Calculations on Sr2YO3 [P-3m1] (P3m1 order with 33% unlike pairs) with GGA-PBEsol yield an average DOS within approximately ±0.4 eV of the Fermi level of 0.225 states/eV per atom and a ΔE relative to the P-3m1 ordered structure (33% unlike pairs) of 0.000 meV/atom.